DFT results

[RPBE//rev-vdW-DF2] surface reaction CH2C(O)CHC(C)O(ads) + O(ads) → CHC(O)CHC(C)O(ads) + OH(ads) on Mo(111): activation energy relative to the separately adsorbed reactants = 1.46 eV